| crystal | symmetry | case | method | result |
|---|---|---|---|---|
| cubic cobalt gallate | Fd-3m, cubic | temperature: 300 | Boltzmann equation in the hybrid HSE06 | mean width of the phonons, as a share of their frequency, at 300 K by the Boltzmann equation in HSE06 1.57 %; share of the lattice thermal conductivity that is tunnelling between modes at 300 K by the Boltzmann equation in HSE06 3.55 % |
| orthorhombic RaSrGe | Pnma, orthorhombic | temperature: 300 | Boltzmann equation in the hybrid HSE06 | mean width of the phonons, as a share of their frequency, at 300 K by the Boltzmann equation in HSE06 2.61 %; share of the lattice thermal conductivity that is tunnelling between modes at 300 K by the Boltzmann equation in HSE06 12.36 % |
| Ba7PbMn6O20 | Cm | temperature: 300 | Boltzmann equation in the hybrid HSE06 | mean width of the phonons, as a share of their frequency, at 300 K by the Boltzmann equation in HSE06 2.97 %; share of the lattice thermal conductivity that is tunnelling between modes at 300 K by the Boltzmann equation in HSE06 34.16 % |
| rhombohedral manganese carbodiimide | R-3m, rhombohedral | temperature: 300 | Boltzmann equation in the hybrid HSE06 | mean width of the phonons, as a share of their frequency, at 300 K by the Boltzmann equation in HSE06 2.80 %; share of the lattice thermal conductivity that is tunnelling between modes at 300 K by the Boltzmann equation in HSE06 5.00 % |
| PbInSeI | R3m | temperature: 300 | Boltzmann equation in the hybrid HSE06 | mean width of the phonons, as a share of their frequency, at 300 K by the Boltzmann equation in HSE06 10.80 % |
| triclinic Cs2CuVTe3S | P-1, triclinic | temperature: 300 | Boltzmann equation in the hybrid HSE06 | mean width of the phonons, as a share of their frequency, at 300 K by the Boltzmann equation in HSE06 9.11 % |